{"compound": "ordered Mg0.5Hg0.5S", "space_group": "P-4m2", "method": "PET-MAD-S 1.6+D3(BJ) (machine-learned potential)", "elastic modulus C44 [GPa]": 24.17, "Poisson's ratio νH in the Hill approximation": 0.376, "polycrystalline longitudinal sound velocity [km s⁻¹]": 3.999, "polycrystalline shear wave velocity [km s⁻¹]": 1.784, "Debye characteristic temperature from elastic data [K]": 207.9}